Calculated properties

hexagonal KNb2PS2 (P6_3/mmc, no. 194) by r2SCAN => net moment 0.0 μB per atom
trigonal antimony (P-3m1, no. 164) by r2SCAN+D4 => net moment 0.0 μB per atom
NaCu2Ga3 (P4/nmm) by r2SCAN+rVV10 => net moment 0.0 μB per atom
trigonal LiTi20TaC12O11 (P31m, no. 157) by PBEsol => net moment 0.0 μB per atom